DFT results

Cd4Al6O12Te in I-43m; r2SCAN; ⟨ε_static⟩ 7.0; average polar phonon energy 49 meV; mean energy of the phonon modes ⟨E_ph⟩ 50 meV
Y2MoO5 in Pnma; r2SCAN+U and HSE06; highest polar LO phonon frequency 686 cm^-1
SrAg₂SiSe₄ in I222; r2SCAN+rVV10 (remark: without LO-TO splitting); highest Γ-point phonon frequency 415 cm^-1
LaYO₂(CN₂) in P3m1; r2SCAN; high-frequency dielectric constant ε_∞ 3.90; ionic permittivity 8.48; refractive index 1.98; Δn 0.289; reflectance in the transparent region below the gap 0.107; electronic polarizability 12.6 Å³ per formula unit
NbP₂S₆ in P1, 600 K; r2SCAN+rVV10; κ_ph 1.9 W/m·K; phonon thermal conductivity of the isotopically pure crystal 1.9 W/m·K; κ_L at 100 nm grain size 1.5 W/m·K; phononic thermal diffusivity 1.1 mm²/s; isochoric heat capacity per unit volume 1.78 MJ/(m³ K); anharmonic linewidth/frequency (heat-capacity-weighted, %) 3.5
Gd₃BiO₃ in C2/m, 600 K; r2SCAN; lattice thermal conductivity (κ_l) along [100] 1.2 W/m·K; lattice thermal conductivity κ_l in the b direction 1.8 W/m·K; lattice part of the thermal conductivity along c 1.0 W/m·K
Ba2AlGeP in P21/m, at 300 K; r2SCAN+rVV10; wavenumber below which modes carry 50% of the heat in a polycrystal with 100 nm grains 52 cm^-1; wavenumber below which modes carry 90% of the heat in a polycrystal with 100 nm grains 117 cm^-1
TiCr₅Ga₂ in P4̄m2, 300 K; r2SCAN; cubic anharmonic force as a percentage of the harmonic force at classical thermal displacements 14; 100 × τ_4ph⁻¹/τ_total⁻¹ for heat-carrying modes 14; off-diagonal contribution to lattice thermal conductivity in percent 1